Task: estimate the GW (G0W0 from HSE06) result for CaS₂C₂O₆F₆ in R-3, #148 (+2.4% biaxial (0001) strain at constant perpendicular cell length).
Answer: calculated band gap 10.59 eV

Q: What does PBEsol+DMFT give for Nb₄O₅ in I4/m, #87?
A: The calculated band gap is 0.00 eV.

Q: What does HSE06 give for PbRb₂Se₂ in Ibam, #72?
A: The calculated band gap is 2.02 eV.

Q: What does HSE06 give for ordered BeZnTe₀.₅S₁.₅ in Cm, #8?
A: The calculated band gap is 2.19 eV.

Q: What does HSE06 give for Zr₂LaKO₆ in P4/mmm, #123?
A: The calculated band gap is 4.56 eV.

Q: What does EV93 give for CdI2-type HfSe₂ ([11-20]–[1-100] shear strain: +3.38%)?
A: The calculated band gap is 0.56 eV.
Measurements on HfSe2 (P-3m1) find a band gap of 1.13 eV (n-type).

Task: estimate the WC result for Ga₂Cu₃Pt₂ in R3m, #160.
Answer: calculated band gap 0.00 eV

Q: What does HSE12s give for GeC₂P₄ in Pn-3m, #224?
A: The calculated band gap is 0.00 eV.